DFT results

We ran LDA on r²SCAN+rVV10 geometries on a free-standing (101) film of 4 cation layers cut from anatase (I41/amd) TiO2 (at -2% biaxial strain, bare) (remark: not checked against measurements; these methods wrongly put other TiO2 phases below rutile) and found that its energy relative to the bulk rutile (P42/mnm) phase without strain is 190.1 meV per cation and its energy of the equally strained crystal that it was cut from relative to the bulk rutile (P42/mnm) phase without strain is -30.9 meV per cation.